Computed values

Formula, Theory, Shortest distance to an Ag atom at the most stable adsorption site [Å], "Vertical distance above the outermost atom of the clean surface, at the minimum-energy site [Å]", Atoms-in-molecules (AIM) charge at the lowest-energy site [e], Size of the adatom's Hirshfeld spin moment at its lowest-energy binding site [μB]
single Pt adatom on the Ag(100) surface, r2SCAN+rVV10, 2.64, 1.56, -0.47, 0.00